{"formula": "AuPt", "sg": "#194", "xc": "HISS", "remark": "doubtful: it includes the strain energy of another functional's geometry", "energy relative to the CuPt-type phase [meV per atom]": 13.65}